the aqueous cleavage of the Y-O bond of Y(OH)F(H2O)-OY(OH)2(H2O) (a cluster model of Y2O3) by HF with H3O⁺, 3 further explicit waters, etchant at 1 mol/L, its parts already together, a path on which the metal first binds the new group by ωB97M-V/C-PCM//B3LYP-D4 (remark: this method missed its lab check; the metal has fewer neighbors than in many solids, so may react far more easily than its film; the metal may hold too few waters; ωB97M-V's barriers on metals are below measured ones; forms with a further bridge, which can be much lower, were left out) → Gibbs energy barrier at 25 °C (largest rise from the reactants or any minimum reached first) 62.0 kJ/mol, log10 of the Eyring rate per bond in s⁻¹ (25 °C, 1 mol/L of preassociated etchant) 1.9
SiO2 (amorphous, F coverage 4.1 nm⁻²), etch step (*O)3SiF + HF(g) + H2O(g) → (*O)2SiF2 + *OH + H2O(g) (HF breaking the Si-O back bond, with H2O as the proton's relay), central Si with r(Si–F) = 1.56 Å and r(Si–O) = 1.61, 1.62, 1.64 Å before reaction, scissile bond 1.64 Å, A_cell = 1.45 nm² by transition-state theory on HSE06-D3(BJ)//r²SCAN+rVV10 (remark: r2SCAN+rVV10 missed its lab check on barriers; one patch of a glass that a learned potential made; one site of one small amorphous model; the surface is metastable, as it has a lower form) → log10 of the rate constant of crossing the barrier in s⁻¹ (from the adsorbed state, 25 °C) -3.6, log10 of the rate constant of crossing the barrier in s⁻¹ (from the adsorbed state, 250 °C) 2.8, log10 of the rate constant of crossing the barrier in s⁻¹ (from the adsorbed state, 600 °C) 6.1
amorphous phase of In-Ga-Zn-O with 2:3:1 cation stoichiometry, O atom (neighbours In at 2.08 Å (which has 5 O), In at 2.08 Å (6 O), Zn at 2.15 Å (5 O), In at 2.50 Å (5 O); 3.76 Å from the defect) at an O vacancy (charge 0; the missing O was bonded to 3 In and 1 Ga; nearest metals In at 1.7 Å, In at 2.3 Å, Ga at 2.5 Å, Ga at 2.8 Å and In at 2.8 Å), 1 eV smearing, energy calibration from the experimental ZnO peak position by r²SCAN with a full core hole (remark: not checked against measurements; a learned potential made the glass) → peak cross-section of the O K-edge absorption (1st of 2 peaks) 0.68 Mb, peak cross-section of the O K-edge absorption (2nd of 2 peaks) 0.78 Mb
h-BN, complex formed by silicon at the boron position and hydrogen at an interstitial site (Si_{B}–H_{i}), experimental lattice constants, q = 0 by DFT-r2SCAN → Bader charge of N (mean over 3 atoms 2.0 Å from the defect's centre) -2.26 e, Bader charge of B (mean over 6 atoms 2.8 Å from the defect's centre) 2.22 e, Bader charge of N (one atom 2.8 Å from the defect's centre) -2.21 e, Bader charge of B (mean over 3 atoms 3.0 Å from the defect's centre) 2.22 e, Bader charge of N (mean over 3 atoms 3.1 Å from the defect's centre) -2.22 e
amorphous phase of In-Ga-Zn-O with 3:1:1 cation stoichiometry, O atom (bonded to 3 In and 1 Ga; 3.69 Å from the defect) at interstitial H (charge +1; as a hydroxyl; nearest metals Zn at 2.2 Å, In at 2.4 Å, In at 2.6 Å, Ga at 2.6 Å and In at 2.9 Å) by HSE06 on r²SCAN geometries (remark: such values missed their lab check; a learned potential made the glass) → quadrupole coupling C_Q of ¹⁷O 3.36 MHz
CO adsorbed on Si-terminated PtSi(011) (axes b < a < c) precovered with 15.8 Si per nm², 1.58 nm² cell by r²SCAN+rVV10//rev-vdW-DF2 (remark: the same calculation in rev-vdW-DF2 missed its lab check on clean surfaces; the surface itself rearranges; the search may have missed a lower arrangement of the layer) → adsorption energy (negative if bound) -1.11 eV, change in adsorption energy from the clean surface (positive if weaker) -0.32 eV
amorphous Ga-Zn-O with Ga:Zn = 1:2, Zn atom (with a share of the trapped electrons; neighbours O at 1.96, 2.06 and 2.15 Å; nearest metal Ga at 2.43 Å; 6.21 Å from the defect) at interstitial H (charge -1; as a hydroxyl; nearest metals Ga at 2.3 Å, Zn at 2.4 Å, Zn at 2.6 Å, Zn at 2.7 Å and Zn at 3.0 Å) by LAK on r²SCAN geometries (remark: such values missed their lab check; a learned potential made the glass; metals trap two of the electrons, and in HSE06 such forms are almost never as stable as charge +1; includes a lasting rearrangement of the glass) → quadrupole coupling C_Q of ⁶⁷Zn 26.5 MHz, field-gradient asymmetry η 0.51
amorphous In-Ga-O with In:Ga = 1:2, O atom (bonded to 3 Ga; 3.82 Å from the defect) at interstitial H (charge +1; as a hydroxyl; nearest metals Ga at 2.4 Å, Ga at 2.4 Å, Ga at 3.0 Å, Ga at 3.1 Å and In at 3.4 Å) by DFT-r2SCAN (remark: not checked against measurements; a learned potential made the glass; without the cell's charged background, about 0.2 eV higher per unit of positive charge; with the core hole its sign may differ) → initial-state O 1s binding-energy shift (relative to its element's mean in the defect-free film) 0.34 eV, initial-state O 1s binding-energy shift (relative to the same atom without the defect) 0.11 eV